We ran vdW-DF3-opt2 on the (100) face of RhTi₇ (space group Immm, orthorhombic) (6.1 Å thick film) and found that its work function φ is 3.76 eV.